Calculated properties

[LDA] TaNb2N3 (P-3m1) (remark: doubtful: it includes the strain energy of another functional's geometry): enthalpy of formation = -1.56 eV atom⁻¹
[PBE] ordered In0.75Al0.25P (Amm2), uniaxial strain ε = +2% along [010]: lattice parameter a = 4.128 Å, lattice parameter b = 8.427 Å, length of lattice vector c = 11.56 Å, calculated density = 4.089 g cm⁻³, mean nearest-neighbour (NN) spacing = 2.489 Å, shortest Al–neighbor distance in the first coordination shell = 2.428 Å
[PBEsol] Fe2PtPdNi4 (Pmmm), (001) in-plane biaxial strain of -1%: magnetic moment per atom = 1.16 μ_B/atom
[PBE+D3(BJ)] zirconium(IV) telluride (P-3m1), +1.5% biaxial strain in (0001), no Poisson relaxation: lowest optical phonon frequency at Γ (imaginary shown as negative) = 100.0 cm^-1
[PBE] Zr2TiPtSi4 (Pm), +2% biaxial strain in (100), no Poisson relaxation: density of states within about 0.2 eV of the Fermi energy = 0.498 states/eV per atom, E(ε) − E(0) = 10.98 meV per atom, average in-plane stress (σxx + σyy)/2 (tensile > 0) = 5.118 GPa
[PBE] vanadium(V) sulfide (Pbam), at p = 1.5 GPa: calculated density = 2.817 g cm⁻³, mean nearest-neighbour (NN) spacing = 2.148 Å, shortest V nearest-neighbor distance = 2.092 Å; vs lab value: V2S5 (phase not stated) at ambient pressure: density 3 g/cm³ (288 to 298 K)
[PET-MAD-S 1.6 (machine-learned potential)] NiAs-type titanium monoarsenide, (0001) in-plane biaxial strain of -0.8% (remark: without LO-TO splitting): highest-frequency Γ mode without LO–TO splitting = 274 cm^-1
[PW91] Hf3Co4Ni2Si6 (Fmmm): density of states within about 0.4 eV of the Fermi energy = 0.573 states/eV per atom